DFT results

CaFeTi(PO4)3 [R3c] / hybrid DFT (HSE06) / heat of formation: -2.61 eV atom⁻¹
Pa2CuAu3 [Fmmm] / DFT (r2SCAN) / heat of formation: -0.46 eV atom⁻¹
Hf4SiC2 [Cmcm] / DFT (r2SCAN) / heat of formation: -0.91 eV atom⁻¹
Sm3Co2Ge3 [Cmcm] / DFT (r2SCAN) / heat of formation: -0.69 eV atom⁻¹
Zn(NH2)2 [I-42d] / hybrid DFT (HSE06) / heat of formation: -0.34 eV atom⁻¹; vs measured: Zn(NH2)2 (I41/acd): formation enthalpy -35 kcal/mol (powder)
W18C18H [P-6m2], no spin / DFT (r2SCAN) / heat of formation: -0.16 eV atom⁻¹
beryllium oxide [P6_3/mmc] / r2SCAN+rVV10 / heat of formation: -2.88 eV atom⁻¹; vs measured: BeO (P63mc): formation enthalpy -143.1 kcal/mol (298 K)
PtTh2N2 [P-3m1] / r2SCAN+rVV10 / heat of formation: -1.66 eV atom⁻¹
calcium thioaluminate [Fddd] / DFT (r2SCAN) / heat of formation: -1.64 eV atom⁻¹
GaZr2TaO8 [I-4] / DFT (r2SCAN) / heat of formation: -3.19 eV atom⁻¹
Sc2ZrO5 [Cmcm] / hybrid DFT (HSE06) / heat of formation: -3.68 eV atom⁻¹
Hf3Si4Se [I-4m2] / DFT (r2SCAN) / heat of formation: -0.83 eV atom⁻¹
CaGe [Cmcm] / DFT (r2SCAN) / heat of formation: -0.74 eV atom⁻¹
CaAl2Si2As2 [R-3m] / HSE06+D3 / heat of formation: -0.57 eV atom⁻¹
PbZn5BeIn8Se20 [I-4] / r2SCAN+rVV10 / heat of formation: -0.69 eV atom⁻¹
KAgF2 [R-3m] / DFT (r2SCAN) / heat of formation: -2.02 eV atom⁻¹
ThRu3 [Cmcm] / DFT (r2SCAN) / heat of formation: -0.13 eV atom⁻¹
Mg13RuRh6Cu21In [R3] / DFT (r2SCAN) / heat of formation: -0.19 eV atom⁻¹
La4Nb6O19 [I222] / DFT (r2SCAN) / heat of formation: -3.22 eV atom⁻¹
NiCo2MnNb2O9 [P-3] / r2SCAN+rVV10 / heat of formation: -2.12 eV atom⁻¹
Cd4Te3Se [Pmn21] / DFT (r2SCAN) / heat of formation: -0.61 eV atom⁻¹
YCu2ScTe2Se2 [R3m] / hybrid DFT (HSE06) / heat of formation: -1.24 eV atom⁻¹
KPt2Sn [Pmmn] / DFT (r2SCAN) / heat of formation: -0.41 eV atom⁻¹
RuPdSi2 [Pmma] / DFT (PBEsol) / heat of formation: -0.49 eV atom⁻¹
LiZr3C2O2 [R-3m] / DFT (r2SCAN) / heat of formation: -1.98 eV atom⁻¹
copper(II) chromate [P-1] / r2SCAN+U+rVV10 / heat of formation: -1.32 eV atom⁻¹
Ni3In2Sn [P6/mmm] / DFT (r2SCAN) / heat of formation: -0.22 eV atom⁻¹
Zn6BeAl10GeO24 [C2] / DFT (r2SCAN) / heat of formation: -2.71 eV atom⁻¹
Ba4Nb2O9 [P6_3/m] / DFT (r2SCAN) / heat of formation: -3.15 eV atom⁻¹
Ba3Bi2MgO9 [P6_3/mmc] / DFT (r2SCAN) / heat of formation: -2.15 eV atom⁻¹
Ta7Al [Im-3m] / DFT (PBEsol) / heat of formation: -0.04 eV atom⁻¹
TcSn16Ge8Si7 [P-4] / DFT (r2SCAN) / heat of formation: 0.17 eV atom⁻¹